Calculated properties

When rhombohedral ScGa3 (space group R-3m) is calculated with DFT (r2SCAN), the permittivity at 633 nm (ε1) is -10 and the permittivity at 633 nm (ε2) is 41.
We ran DFT (r2SCAN) on τ-Ni21B6Sb2 and found that its permittivity at 633 nm (ε1) is -4.2 and its permittivity at 633 nm (ε2) is 18.
We ran DFT (r2SCAN) on Mg4Pd3Ag (space group R-3m) and found that its permittivity at 633 nm (ε1) is -11 and its permittivity at 633 nm (ε2) is 3.8.
We ran DFT (r2SCAN) on inverse Heusler Mn2NiIn and found that its permittivity at 633 nm (ε1) is 3.1 and its permittivity at 633 nm (ε2) is 13.
We ran r²SCAN+U on tetragonal Mg6ZnCrO8 (space group P4/mmm) and found that its permittivity at 633 nm (ε1) is 2.3 and its permittivity at 633 nm (ε2) is 0.24.
When orthorhombic Y2Pt2Zn (space group Immm) is calculated with DFT (r2SCAN), the permittivity at 633 nm (ε1) is -4.8 and the permittivity at 633 nm (ε2) is 15.
We ran DFT (r2SCAN) on CaLaRu2Ge2 (space group P4mm) and found that its permittivity at 633 nm (ε1) is 2.9 and its permittivity at 633 nm (ε2) is 22.
When orthorhombic BaPd2Ga5 (space group Immm) is calculated with DFT (r2SCAN), the permittivity at 633 nm (ε1) is -11 and the permittivity at 633 nm (ε2) is 22.
When cubic aluminum (space group Im-3m) is calculated with DFT (r2SCAN), the permittivity at 633 nm (ε1) is -64 and the permittivity at 633 nm (ε2) is 14.
We ran DFT (r2SCAN) on cubic Nb6AlSn (space group Pm-3) and found that its permittivity at 633 nm (ε1) is 0.31 and its permittivity at 633 nm (ε2) is 27.
When Pd5Cu6Zn (space group Immm) is calculated with DFT (r2SCAN), the permittivity at 633 nm (ε1) is -9.8 and the permittivity at 633 nm (ε2) is 19.
When trigonal Ba2NiC2 (space group P-3m1) is calculated with DFT (r2SCAN), the permittivity at 633 nm (ε1) is 6.7 and the permittivity at 633 nm (ε2) is 6.8.
When hexagonal ZrAuGa (space group P-6m2) is calculated with DFT (r2SCAN), the permittivity at 633 nm (ε1) is 12 and the permittivity at 633 nm (ε2) is 27.
When Y2InN (space group Cmcm) is calculated with DFT (r2SCAN), the permittivity at 633 nm (ε1) is 5.6 and the permittivity at 633 nm (ε2) is 13.
We ran DFT (r2SCAN) on Mn2Rh (space group Cmcm) and found that its permittivity at 633 nm (ε1) is 3.9 and its permittivity at 633 nm (ε2) is 37.
We ran DFT (r2SCAN) on LaPtCuGa2 (space group P4/nmm) and found that its permittivity at 633 nm (ε1) is -9.0 and its permittivity at 633 nm (ε2) is 16.
When orthorhombic Ag3Au5 (space group Pmm2) is calculated with DFT (r2SCAN), the permittivity at 633 nm (ε1) is -14 and the permittivity at 633 nm (ε2) is 2.5.
When monoclinic Ag4Au2Bi3 (space group C2/m) is calculated with DFT (r2SCAN), the permittivity at 633 nm (ε1) is -12 and the permittivity at 633 nm (ε2) is 25.
We ran DFT (r2SCAN) on monoclinic Mg2Ni2Ga3 (space group C2/m) and found that its permittivity at 633 nm (ε1) is -1.3 and its permittivity at 633 nm (ε2) is 21.
When tetragonal CaRhIrSn2 (space group P4/nmm) is calculated with DFT (r2SCAN), the permittivity at 633 nm (ε1) is -7.7 and the permittivity at 633 nm (ε2) is 13.
We ran DFT (r2SCAN) on spinel Ni2CoS4 and found that its permittivity at 633 nm (ε1) is 4.0 and its permittivity at 633 nm (ε2) is 16.
When B20 chromium monosilicide is calculated with DFT (r2SCAN), the permittivity at 633 nm (ε1) is 9.1 and the permittivity at 633 nm (ε2) is 19.
We ran DFT (r2SCAN) on SrMg3Pt (space group P21/m) and found that its permittivity at 633 nm (ε1) is -12 and its permittivity at 633 nm (ε2) is 11.
We ran DFT (r2SCAN) on tetragonal LaIrGa2Al4 (space group P4/mmm) and found that its permittivity at 633 nm (ε1) is -1.2 and its permittivity at 633 nm (ε2) is 17.